| formula | space group | system | method | remark | ²⁷Al principal hyperfine constant A_ii (smallest in magnitude) [MHz] | intermediate-magnitude principal value of the ²⁷Al hyperfine tensor [MHz] | largest-magnitude principal value of the ²⁷Al hyperfine tensor [MHz] |
|---|---|---|---|---|---|---|---|
| α-Al2O3 | R-3c | Mg on Al's site next to N on O's site, charge -1, spin 1/2, about C1 symmetry, nucleus: Al with 1 N at 1.86 Å and 5 O at 1.86 to 2.01 Å, 1.86 Å from the atom with the most spin | HSE06 | the isotropic part lacks core polarization | -31.9 | -33.5 | -34.2 |
| wurtzite AlN | - | Ru dopant on an Al site (Ru_Al), charge -2, spin 3/2, about C3v symmetry, nucleus: Al with 4 N at 1.87 to 1.91 Å, 5.26 Å from the atom with the most spin, mean of 6 alike | HSE06 | the isotropic part lacks core polarization | 1.38 | 1.43 | 2.03 |